Simulation summary

In4Ga2As3Sb3 (Pm, no. 6), neutral Sb vacancy defect (next to 2 Ga and 2 In), 24-atom simulation cell, with respect to the elemental phases | DFT-LDA (remark: doubtful: it includes the strain energy of another functional's geometry) | formation energy: 2.3 eV
Ga6AlAsSb6 (R3m, no. 160), neutral interstitial As, 42-atom simulation cell, with respect to the elemental phases | r2SCAN meta-GGA | formation energy: 2.5 eV
Li2In2STe3 (C2, no. 5), neutral antisite S on the Te sublattice (site 1 of 2), 32-atom simulation cell, with respect to the elemental phases | DFT (PBEsol) | formation energy: -0.5 eV
GaAl3PAs3 (P3m1, no. 156), neutral antisite As on the Ga sublattice, 32-atom simulation cell, with respect to the elemental phases | DFT (PBEsol) | formation energy: 1.9 eV
BaMg6Zn4 (P-6m2, no. 187), neutral interstitial Mg, 33-atom simulation cell, with respect to the elemental phases | SevenNet-0 (machine-learned potential) | formation energy: 1.3 eV
SrHfV2O8 (P-1), neutral V vacancy, 36-atom cell, from the pure elements | r2SCAN meta-GGA | formation energy: 12.5 eV
Sc8ZrN6 (R-3, no. 148), neutral Sc vacancy defect (6-fold site), 30-atom simulation cell, with respect to the elemental phases | r2SCAN meta-GGA | formation energy: 4.1 eV
PtSeTe (P3m1), neutral Te vacancy (site 1 of 5), 45-atom cell, from the pure elements | r2SCAN+D3(BJ) | formation energy: 1.9 eV
BaRh2F12 (P-1, no. 2), neutral F vacancy defect (site 5 of 6), 30-atom simulation cell, with respect to the elemental phases | r2SCAN+rVV10 (remark: doubtful: it includes the strain energy of another functional's geometry) | formation energy: 2.9 eV
Cd4Zn3Se2Te5 (R3m, no. 160), neutral Cd vacancy defect (next to 1 Se and 3 Te), 42-atom simulation cell, with respect to the elemental phases | PET-OMat-S+D3(BJ) (machine-learned potential) | formation energy: 1.7 eV
BaZnO2 (Cmcm, no. 63), neutral Li interstitial, 32-atom simulation cell, with respect to the elemental phases | HSE06 hybrid DFT (remark: doubtful: it includes the strain energy of another functional's geometry) | formation energy: 1.9 eV
BaO2 (Cmce, no. 64), neutral Ba vacancy defect (site 2 of 2), 24-site supercell, μ_O at the O-rich limit | DFT (PBEsol) | formation energy: 0.9 eV